Formula	System	Theory	Remark	ΔE_B(Zn 1s, initial state) with respect to the pristine-film Zn average [eV]	Change in the atom's initial-state Zn 1s binding energy on introducing the defect [eV]
a-InGaZnO (In:Ga:Zn = 1:1:4)	Zn atom (with a share of the trapped electrons; neighbours O at 1.98, 2.04 and 2.07 Å; nearest metal Zn at 2.60 Å; 1.57 Å from the defect) at an O vacancy (charge 0; the missing O was bonded to 4 Zn; nearest metals Zn at 1.6 Å, Zn at 1.9 Å, Zn at 1.9 Å, Zn at 3.0 Å and In at 3.6 Å)	r²SCAN	not checked against measurements; a learned potential made the glass; with the core hole its sign may differ	0.70	0.58
a-InZnO (In:Zn = 1:2)	Zn atom (bonded to 4 O; 2.88 Å from the defect) at an O vacancy (charge +2; the missing O was bonded to 2 In and 2 Zn; nearest metals Zn at 1.7 Å, In at 2.2 Å, In at 2.3 Å, Zn at 2.9 Å and Zn at 3.2 Å)	r²SCAN	not checked against measurements; a learned potential made the glass; without the cell's charged background, about 0.2 eV higher per unit of positive charge; with the core hole its sign may differ	0.36	0.06
a-InZnO (In:Zn = 1:1)	Zn atom (neighbours O at 1.82, 1.90 and 1.93 Å; nearest metal In at 3.02 Å; 2.03 Å from the defect) at an O vacancy (charge +2; the missing O was bonded to 1 In and 2 Zn; nearest metals Zn at 2.0 Å, In at 2.1 Å, Zn at 2.4 Å, Zn at 3.4 Å and Zn at 3.4 Å)	r²SCAN	not checked against measurements; a learned potential made the glass; includes a lasting rearrangement of the glass; without the cell's charged background, about 0.2 eV higher per unit of positive charge; with the core hole its sign may differ	1.10	0.99
a-GaZnO (Ga:Zn = 1:2)	Zn atom (bonded to 4 O; 3.95 Å from the defect) at an O vacancy (charge 0; the missing O was bonded to 3 Ga; nearest metals Ga at 1.4 Å, Ga at 1.7 Å, Ga at 2.4 Å, Zn at 3.4 Å and Zn at 3.7 Å)	r²SCAN	not checked against measurements; a learned potential made the glass; includes a lasting rearrangement of the glass; with the core hole its sign may differ	0.11	-0.07